| Compound | System | Functional | Remark | Result |
|---|---|---|---|---|
| COOH adsorbed on Ir(211) already carrying 12.8 F adatoms per square nanometre | lateral cell area: 1.09 nm² | rev-vdW-DF2 | - | net Bader charge on the adsorbate 0.04 e; work function change on adsorption 0.07 eV; highest harmonic wavenumber of the adsorbate 3023 cm-1 |
| Cp adsorbed on Si-terminated MnP-type RhSi(011) (axes b < a < c) precovered with 12.6 Si per nm² | lateral cell area: 1.58 nm² | rev-vdW-DF2 | the search may have missed a lower arrangement of the layer | net Bader charge on the adsorbate -1.74 e; work function change on adsorption -0.27 eV; highest harmonic wavenumber of the adsorbate 3107 cm-1 |
| Al(N(CH3)2)3 adsorbed on Al-terminated RuAl(100) precovered with 2.5 (Cp) per nm² | lateral cell area: 1.61 nm² | rev-vdW-DF2 | - | net Bader charge on the adsorbate -0.43 e; work function change on adsorption 0.02 eV; highest harmonic wavenumber of the adsorbate 3083 cm-1 |
| SiH2CH3* on CoSi2(111) (Si-terminated) with 5.4 Co per nm² pre-adsorbed | lateral cell area: 1.12 nm² | rev-vdW-DF2 | - | net Bader charge on the adsorbate 0.11 e; work function change on adsorption -0.33 eV; highest harmonic wavenumber of the adsorbate 3043 cm-1 |
| H atom on the Al-terminated θ-CuAl2(001) surface precovered with 8.2 N/nm² | lateral cell area: 1.46 nm² | rev-vdW-DF2 | the surface itself rearranges; the layer rearranges into a lower form than its reference; the search may have missed a lower arrangement of the layer; may include a further rebuilding of the surface | net Bader charge on the adsorbate -0.81 e; work function change on adsorption -0.01 eV; highest harmonic wavenumber of the adsorbate 1196 cm-1 |
| SiH3(NiPr2) on clean Cu2O(111) | molecular adsorption, coverage 0.81 nm⁻² | r²SCAN+rVV10 | at best metastable, as a reacted form is lower in r2SCAN+rVV10 | net Bader charge on the adsorbate 0.10 e; vacuum level shift on adsorption -0.77 eV |
| C2H4 adsorbed on hydroxylated monoclinic HfO2(-111), with 2.3 terminal OH, 2.3 bridging OH and 2.3 H2O per nm² | coverage 0.76 per nm², intact | r²SCAN+rVV10 | - | net Bader charge on the adsorbate 0.02 e; vacuum level shift on adsorption -0.10 eV |
| Al(CH3CH(CH2)CH3)Cp adsorbed on Al-terminated NiAl(100) | - | rev-vdW-DF2 | an adsorbate's ring lies on the surface, and has nearly left its metal; some starts fell apart, so it may be short-lived | net Bader charge on the adsorbate -2.31 e; work function change on adsorption (one adsorbate per 1.49 nm²) 0.04 eV; highest harmonic wavenumber of the adsorbate 2994 cm-1 |
| Si-terminated TaSi2(10-12) with 15.7 Si per nm² preadsorbed plus adsorbed atomic I | lateral cell area: 1.53 nm² | rev-vdW-DF2 | the surface itself rearranges; the layer rearranges into a lower form than its reference; the layer is metastable | net Bader charge on the adsorbate -0.45 e; work function change on adsorption -0.01 eV; highest harmonic wavenumber of the adsorbate 133 cm-1 |
| CH3OH on the Ru(0001) surface at a cod precoverage of 1.3 molecules nm⁻² | 1.59 nm² cell, cod: 1,5-cyclooctadiene | rev-vdW-DF2 | - | net Bader charge on the adsorbate -0.03 e; work function change on adsorption -0.25 eV; highest harmonic wavenumber of the adsorbate 3415 cm-1 |
| SiH2(NHtBu)2 adsorbed on bare GaN(10-10) | molecular adsorption, coverage 0.55 nm⁻² | r²SCAN+rVV10 | partly dissociated, with a bond stretched by over 18% | net Bader charge on the adsorbate 0.29 e; vacuum level shift on adsorption -0.68 eV |
| SiClI adsorbed on Si-terminated Mo5Si3(110) | - | rev-vdW-DF2 | - | net Bader charge on the adsorbate -0.27 e; work function change on adsorption (one adsorbate per 1.01 nm²) 0.46 eV; highest harmonic wavenumber of the adsorbate 490 cm-1 |